The reaction [C2H5O]* + Hf(NEtMe)4 → NEtMe* + [C2H5O]Hf(NEtMe)3 (Hf(NEtMe)4 = tetrakis(ethylmethylamido)hafnium) at a full inhibitor layer of ethanol (bound by EtOH + OH* → C2H5O* + H2O; 5.9 per nm²) on amorphous HfO2 with 6.7 OH/nm² (1.19 nm² supercell) was studied in HSE06-D3(BJ)//r²SCAN+rVV10 (remark: not checked against measurements; one patch of a glass that a learned potential made), where its reaction energy to the adsorbed products, relative to the separated reactants equals -0.32 eV and its E(separated products) − E(separated reactants) equals 0.37 eV.
The reaction [C5H4N]H* + Hf(NMe2)4 → [C5H4N]Hf(NMe2)3* + HNMe2 (Hf(NMe2)4 = tetrakis(dimethylamido)hafnium) at a full inhibitor layer of pyridine (bound by pyridine → C5H4N* + H*; 2.0 per nm²) on amorphous MoO3 with an OH density of 4.1 nm⁻², as a model of native Mo oxide (1.46 nm² supercell) was studied in rev-vdW-DF2//r²SCAN+rVV10 (remark: not checked against measurements; a structure isn't fully relaxed; one patch of a glass that a learned potential made), where its reaction energy to the adsorbed products, relative to the separated reactants equals -1.87 eV and its E(separated products) − E(separated reactants) equals -1.31 eV.
Within r²SCAN+rVV10, the reaction N-H* + MoO2Cl2 → N-MoO2Cl* + HCl at a full inhibitor layer of octylphosphonic acid (bound by OctPO3H2 + NH2* → PC8H18O3* + NH3; 4.3 per nm²) on amorphous Si3N4 with surface densities of 4.3 NH2 and 4.3 NH per nm² (1.16 nm² supercell) (remark: not checked against measurements; its edge-sharing tetrahedra may be unusually reactive; one patch of a glass that a learned potential made; other bonds change too; the slab has a lower form) is found to have an E(separated products) − E(separated reactants) of 0.55 eV.
The reaction Si(NCO)4 → Si(NCO)3* + NCO* at a full inhibitor layer of butanethiol (bound by BuSH → C4H9S* + ½ H2; 6.1 per nm²), less one molecule per cell, on bare Cu(111) (1.48 nm² cell) was studied in r²SCAN+rVV10 (remark: not checked against measurements), where its reaction energy to the adsorbed products, relative to the separated reactants equals 0.86 eV.
The reaction C4H7O* + H2 → C4H8O + H* at a full inhibitor layer of butanoic acid (bound by nPrCOOH → C4H7O* + O* + ½ H2; 3.9 per nm²) on Mo(110) (clean surface) (1.54 nm² supercell) was studied in r²SCAN+rVV10 (remark: this method missed its lab check on layers' densities and losses), where its reaction energy to the adsorbed products, relative to the separated reactants equals -0.39 eV, its E(separated products) − E(separated reactants) equals 1.41 eV, its ΔEr for non-interacting reactants going to non-interacting products, with the surface annealed equals 1.19 eV and its energy required to desorb the gaseous product equals 1.80 eV.
The reaction [C7H17NO2Si]H* + Ru(EtCp)2 → [C7H17NO2Si]Ru(EtCp)* + EtCpH (Ru(EtCp)2 = bis(ethylcyclopentadienyl)ruthenium) at a full inhibitor layer of (3-aminopropyl)triethoxysilane (bound by APTES + H* → SiC7H18NO2* + C2H6O; 0.7 per nm²) on methylated a-SiO2 (SiOCH model) with 2.8 Si-CH3 and 1.4 OH per nm² (1.45 nm² supercell) was studied in optB88-vdW//r²SCAN+rVV10 (remark: not checked against measurements; one patch of a glass that a learned potential made; the slab may have a lower form), where its reaction energy to the adsorbed products, relative to the separated reactants equals 0.79 eV.
The reaction Si(OH)(OtBu)3 → Si(OH)(OtBu)2* + OtBu* (Si(OH)(OtBu)3 = tris(tert-butoxy)(hydroxy)silane) at a full inhibitor layer of (dimethylamino)trimethylsilane (bound by SiMe3(NMe2) → SiC5H14N* + ½ H2; 2.0 per nm²), less one molecule per cell, on W(110) (clean surface) (1.48 nm² supercell) was studied in r²SCAN+rVV10 (remark: not checked against measurements), where its reaction energy to the adsorbed products, relative to the separated reactants equals -0.35 eV.
The reaction HfCl4 → HfCl3* + Cl* at a full inhibitor layer of aniline (bound by aniline → C6H6N* + H*; 3.6 per nm²) on bare CoSi2(111), ending in a Si-Co-Si trilayer (1.10 nm² cell) was studied in r²SCAN+rVV10 (remark: not checked against measurements), where its reaction energy to the adsorbed products, relative to the separated reactants equals -0.20 eV.
Within rev-vdW-DF2//r²SCAN+rVV10, the reaction O-H* + Ru(EtCp)2 → O-Ru(EtCp)* + EtCpH (Ru(EtCp)2 = bis(ethylcyclopentadienyl)ruthenium) at a full inhibitor layer of 3-hexyne (bound by hexyne + H* → C6H11*; 3.1 per nm²), less one molecule per cell, on TiN(111) covered by a complete O layer continuing the N sublattice, with H on one third of the O atoms (1.62 nm² supercell) (remark: not checked against measurements) is found to have a reaction energy to the adsorbed products, relative to the separated reactants of 1.71 eV and an E(separated products) − E(separated reactants) of 1.63 eV.
The reaction Ru(CO)3(dmbd·H)* + H2 → RuH(CO)3(dmbd·H)* + H* (with that H on an atom that held the fragment) on amorphous WO3 with 4.1 OH per nm² (a model of tungsten's native oxide), carrying the product of O-H* + Ru(dmbd)(CO)3 → O-Ru(CO)3(dmbd·H)* (1.46 nm² supercell) was studied in optB88-vdW//r²SCAN+rVV10 (remark: not checked against measurements; a product has no bond to the surface, and might desorb; one patch of a glass that a learned potential made; other bonds change too), where its reaction energy to the adsorbed products, relative to the separated reactants equals -0.02 eV.
Within r²SCAN+rVV10, the reaction RuO4 → RuO3* + O* on Ru(10-10) (clean surface) (0.92 nm² supercell) (remark: not checked against measurements; other bonds change too; r2SCAN+rVV10's magnetism here may be an artefact) is found to have a reaction energy to the adsorbed products, relative to the separated reactants of -7.50 eV.
The reaction O-H* + MoCl5 → O-MoCl4* + HCl at a full inhibitor layer of (dimethylamino)trimethylsilane (bound by SiMe3(NMe2) + H* → SiC3H9* + C2H7N; 3.4 per nm²), less one molecule per cell, on Si(100)-(2×1), with one OH and one H on each dimer, and every OH on the same side of the row (1.18 nm² cell) was studied in r²SCAN+rVV10 (remark: not checked against measurements), where its reaction energy to the adsorbed products, relative to the separated reactants equals -0.91 eV and its E(separated products) − E(separated reactants) equals -0.63 eV.